First-principles data

[r²SCAN] tetragonal BaB2C2 (space group I4/mcm, No. 140): lowest optical phonon frequency at Γ (imaginary shown as negative) = 81.66 1/cm, lattice contribution to the c-axis thermal conductivity at room temperature = 16.57 W m⁻¹ K⁻¹
[PET-MAD-S 1.6 (machine-learned potential)] tetragonal strontium magnesium platinum germanide (SrMgPtGe2) (space group I-4m2, No. 119), +2.25% biaxial strain in the (001) plane: lowest optical phonon frequency at Γ (imaginary shown as negative) = 48.81 1/cm